First-principles data

We ran r²SCAN on Be2NiO3 (P42/mmc) and found that its energy above the convex hull of competing phases is 72 meV per atom.

When rhombohedral Cs4Fe3AuAl3H18 (R3) is calculated with r2SCAN+rVV10 (remark: with spin-orbit coupling), the energy above the convex hull of competing phases is 32 meV per atom.

We ran r²SCAN on Li5AgIn4Al2Te12 (I-4) and found that its energy above the convex hull of competing phases is 0 meV per atom.

We ran r²SCAN on tetragonal MgMnPd (P4/nmm) and found that its energy above the convex hull of competing phases is 30 meV per atom.

When Pb2ScNbO6 (R3) is calculated with HSE (remark: with spin-orbit coupling), the energy above the convex hull of competing phases is 37 meV per atom.

We ran r²SCAN on trigonal Re2SiO6 (P-31m) (remark: with spin-orbit coupling) and found that its energy above the convex hull of competing phases is 84 meV per atom.

We ran r2SCAN+U on rhombohedral Tl2Mo4O13 (R3) and found that its energy above the convex hull of competing phases is 26 meV per atom.

When rhombohedral CH3NH3Na2InSi(BF4)2F6 (R3m) is calculated with r2SCAN+rVV10, the energy above the convex hull of competing phases is 58 meV per atom.

We ran GGA-PBEsol on orthorhombic Cr6AlSi2B6 (Cmmm) and found that its energy above the convex hull of competing phases is 20 meV per atom.

We ran r2SCAN+rVV10 on monoclinic LuScBr4Cl2 (C2/m) and found that its energy above the convex hull of competing phases is 30 meV per atom.

We ran r²SCAN on monoclinic LaNiGa2 (C2/m) and found that its energy above the convex hull of competing phases is -7 meV per atom and its density of states at the Fermi energy is 0.65 per eV per atom.

When monoclinic Er2MoO6 (P2/c) is calculated with r²SCAN, the energy above the convex hull of competing phases is -34 meV per atom.

When Lu3SiSe2 (Immm) is calculated with r²SCAN, the energy above the convex hull of competing phases is -31 meV per atom and the density of states at the Fermi energy is 0.26 per eV per atom.

When trigonal LaZnGa2AlP4O (P3m1) is calculated with GGA-PBEsol, the energy above the convex hull of competing phases is 44 meV per atom.

When monoclinic Hg2GaTe3Br (P21) is calculated with r2SCAN+rVV10 (remark: with spin-orbit coupling), the energy above the convex hull of competing phases is 41 meV per atom.

When Cu3NiPd2O6 (Pmna) is calculated with r²SCAN, the energy above the convex hull of competing phases is 17 meV per atom.

When monoclinic Ti2Ta2O9 (C2/m) is calculated with r²SCAN, the energy above the convex hull of competing phases is 26 meV per atom.

When Sc5Zr4TiCo5Ni5As10 (R3m) is calculated with r²SCAN, the energy above the convex hull of competing phases is 39 meV per atom.

We ran r²SCAN on hexagonal Mn2Si (P-62m) and found that its energy above the convex hull of competing phases is 29 meV per atom and its density of states at the Fermi energy is 0.35 per eV per atom.

When tetragonal ZnGa2SnN4 (I-42m) is calculated with HSE (remark: with spin-orbit coupling), the energy above the convex hull of competing phases is 41 meV per atom.

When Tl2SeO3 (P-3) is calculated with r2SCAN+rVV10 (remark: with spin-orbit coupling), the energy above the convex hull of competing phases is 41 meV per atom.

We ran r²SCAN on orthorhombic CsPdTe (Pnma) and found that its energy above the convex hull of competing phases is -6 meV per atom and its density of states at the Fermi energy is 0.26 per eV per atom.

When Ti2Mo2C3 (R-3m) is calculated with r²SCAN, the energy above the convex hull of competing phases is 23 meV per atom and the density of states at the Fermi energy is 0.46 per eV per atom.

We ran r²SCAN on monoclinic LiIr3O8 (C2/m) and found that its energy above the convex hull of competing phases is 12 meV per atom and its density of states at the Fermi energy is 0.41 per eV per atom.